clean Mo(110) surface, reaction Hf(NMe2)4 → C8H23HfN4* + H* (by C-H scission; Hf(NMe2)4 = tetrakis(dimethylamido)hafnium) at a full inhibitor layer of acetylacetone (enol) (bound by Hacac → C5H7O2* + ½ H2; 3.3 per nm²), 1.54 nm² supercell, gas pressure 10 Pa / transition-state theory on r²SCAN+rVV10 (remark: not checked against measurements; a product has no bond to the surface, and might desorb; with estimated vibrations) / lg(k_rev/s⁻¹), T = 250 °C: 1.0
gaseous AsOCl3, name: trichlorooxoarsenic / ωB97M-V//ωB97X-D3(BJ) (remark: not checked against measurements) / ionization energy without geometry relaxation: 11.29 eV / IE_ad: 10.55 eV / vertical electron affinity EA_v: 1.44 eV / adiabatic electron affinity (AEA): 2.83 eV / anion vertical detachment energy: 4.22 eV
F-terminated m-HfO2(-111) (18.3 F nm⁻²), N atom (bonded to 2 H and C, and to Hf of the surface; donating 2 H bonds to F) of intact adsorbed aniline, coverage 0.76 × 10¹⁴ cm⁻² / HSE06 ΔSCF on r²SCAN+rVV10 geometries (remark: not checked against measurements; the surface is metastable, as it has a lower form; a bond of the surface opens) / N 1s BE shift (ref. N bonded to 2 H and C in PhNH2 gas): 1.71 eV
isolated neutral B–Y diatomic system, for the lowest-energy unrestricted determinant found / scalar-relativistic r²SCAN / net unpaired electron count at an internuclear distance of 0.4 Å: 0.00 / net unpaired electron count at an internuclear distance of 0.45 Å: 0.00 / net unpaired electron count at an internuclear distance of 0.5 Å: 0.00 / net unpaired electron count at an internuclear distance of 0.6 Å: 0.00 / net unpaired electron count at an internuclear distance of 0.7 Å: 0.00 / net unpaired electron count at an internuclear distance of 0.8 Å: 0.00
clean Ru(0001) surface, reaction [C4H9S]* + Ru(tmm)(CO)3 → [C4H9S]Ru(tmm)(CO)2* + CO (Ru(tmm)(CO)3 = tricarbonyl(trimethylenemethane)ruthenium) at a full inhibitor layer of butanethiol (bound by BuSH → C4H9S* + ½ H2; 5.7 per nm²), 1.57 nm² supercell, gas pressure 10 Pa / transition-state theory on r²SCAN+rVV10 (remark: not checked against measurements; from a constrained structure, not a true saddle; the final products' energy is unknown; with estimated vibrations) / log10 of the net turnover frequency in s⁻¹ at 150 °C, neglecting competing reactions: -73.2 / log10 of the net turnover frequency in s⁻¹ at 250 °C, neglecting competing reactions: -59.5 / log10 of the net turnover frequency in s⁻¹ at 350 °C, neglecting competing reactions: -50.1
Ga2O3 (space group C2/m), β-Ga2O3 structure type with b < c < a and β = 104°, under (001) biaxial tension, equal in-plane strains, zero out-of-plane normal stress / RPBE / average in-plane true stress at 0.8% biaxial strain: 2.41 GPa / average in-plane true stress at 2% biaxial strain: 5.90 GPa / average in-plane true stress at 4% biaxial strain: 11.2 GPa
acetylacetonate ligand transfer to the Al/Co-terminated CoAl(110) surface (AlH(acac)* → AlH* + acac*), acac: acetylacetonate / r²SCAN+rVV10//rev-vdW-DF2 (remark: the same calculation in rev-vdW-DF2 missed its lab check; a much lower path may exist; an earlier saddle may be higher; the slab's lower magnetic state isn't used) / energy barrier for the surface reaction from the adsorbed initial state: 2.02 eV
a-Ga-Zn-O (cation ratio Ga:Zn = 5:1), Ga atom (bonded to 5 O; 3.17 Å from the defect) at an O vacancy holding one H (charge -1; as H on metal; the missing O was bonded to 3 Ga; nearest metals Ga at 1.5 Å, Ga at 1.7 Å, Ga at 2.1 Å, Ga at 3.2 Å and Ga at 3.4 Å) / r2SCAN meta-GGA (remark: not checked against measurements; a learned potential made the glass; metals trap two of the electrons, and in HSE06 such forms are almost never as stable as charge +1; without the cell's charged background, about 0.2 eV higher per unit of positive charge; with the core hole its sign may differ) / initial-state contribution to the Ga 1s binding energy shift from the average over Ga atoms in the defect-free film: -0.43 eV / initial-state Ga 1s core-level shift (CLS) from the same atom's binding energy in the pristine structure: -0.45 eV
gas-phase dissociation Zn(SiMe3)2 → Zn(SiMe3) + SiMe3 / r²SCAN-D4//ωB97X-D3(BJ) (remark: not checked against measurements) / bond dissociation energy at 0 K: 2.52 eV
alpha-quartz O2Si (space group P3_221), copper on the silicon site, charge +1, spin 2, about C2 symmetry, nucleus: Si with 4 O at 1.59 to 1.69 Å, 3.36 Å from the atom with the most spin, mean of 2 alike / r²SCAN on HSE06 geometries (remark: a lower, rearranged state exists; the isotropic part lacks core polarization) / isotropic part of the ²⁹Si hyperfine tensor: 8.98 MHz / axial component b of the ²⁹Si hyperfine tensor (A∥ = a + 2b): -0.30 MHz
clean Si(001)-2×1, calculated in a cell of four dimers, neutral Al atom on Si's site, 1.18 nm² cell / r²SCAN+rVV10 (remark: this method missed its lab check; may include the trapping of the dopant's carrier) / energy change on moving the atom from the ninth layer to the top layer: -1.23 eV / E_seg(9→2), negative = favourable: -0.59 eV / energy of the atom in the third layer between the dimer rows relative to the ninth layer: -0.46 eV / segregation energy from layer 9 to layer 3 (beneath a dimer row), negative if favorable: -0.80 eV / ΔE(9→4) between dimer rows, negative when favorable: -0.26 eV / E_seg(9→4), site below a dimer row, negative = favourable: -0.07 eV
fluorinated wurtzite ZnO(10-10), with 11.9 F per nm², surface Zn atom (bonded to 2 O and 2 F; 1.2 Å below the surface's top heavy atom; one of 4 alike) / r²SCAN on r²SCAN+rVV10 geometries (remark: the surface is metastable, as it has a lower form) / atoms-in-molecules (AIM) charge on Zn in the ground state: 1.39 e / Bader charge on Zn in the core-hole state, including the charge of the hole: 1.99 e
YAG (Y3Al5O12) (space group Ia-3d), Mg on Y's site, with the pure elements as reservoirs / HSE06 hybrid DFT (remark: a hybrid suits this metal reservoir poorly; not checked against measurements) / formation energy for E_F in the middle of the band gap: 4.14 eV / equilibrium charge state for a mid-gap Fermi level: -1 e / energy of formation for net charge +3 with the electron chemical potential at the VBM: 5.33 eV / energy of formation for net charge +1 with the electron chemical potential at the VBM: 5.36 eV / energy of formation for net charge 0 with the electron chemical potential at the VBM: 6.30 eV / energy of formation for net charge -1 with the electron chemical potential at the VBM: 7.29 eV
a-SiCN:H with 39 at.% H (modeled as Si36N22C28H54), one Ar atom, lowest-energy interstitial site of one cell, centre 2.74 Å from the nearest pristine host atom, shortest contact with the host Ar···H 2.75 Å / r²SCAN on r²SCAN+rVV10 geometries (remark: not checked against measurements; the glass is a bond-switching model) / E(host + dissolved gas) − E(host) − E(free gas): -0.04 eV
amorphous mixed oxide of indium, gallium and zinc in the atomic proportions 5:1:6, Zn atom (bonded to 4 O; 3.69 Å from the defect) at interstitial H (charge +1; as a hydroxyl; nearest metals Zn at 2.6 Å, Ga at 2.7 Å, Zn at 2.8 Å, Zn at 2.8 Å and In at 2.9 Å) / r2SCAN meta-GGA (remark: not checked against measurements; a learned potential made the glass; without the cell's charged background, about 0.2 eV higher per unit of positive charge; with the core hole its sign may differ) / initial-state contribution to the Zn 1s binding energy shift from the average over Zn atoms in the defect-free film: 0.09 eV / initial-state Zn 1s core-level shift (CLS) from the same atom's binding energy in the pristine structure: -0.02 eV
amorphous mixed oxide of indium, gallium and zinc in the atomic proportions 3:1:1, In atom (bonded to 5 O; 3.26 Å from the defect) at an O vacancy holding two H (charge 0; as two H on metals; the missing O was bonded to 3 In and 1 Ga; nearest metals Ga at 1.8 Å, In at 2.3 Å, In at 2.7 Å, In at 2.7 Å and In at 3.4 Å) / HSE06 on r²SCAN geometries (remark: such values missed their lab check, which had only other elements; a learned potential made the glass) / quadrupole coupling constant C_Q of ¹¹⁵In: 161 MHz